Calculated properties

Iridium on the gallium site (Ir_Ga) in 3C-gallium(III) phosphide was studied in DD-RSH-CAM, where its shortest Ir–P bond length, q = -1 equals 2.26 Å, its off-center displacement of Ir (charge state -1) equals 0.17 Å, its shortest Ir–P bond length, q = -2 equals 2.26 Å and its off-center displacement of Ir (charge state -2) equals 0.19 Å.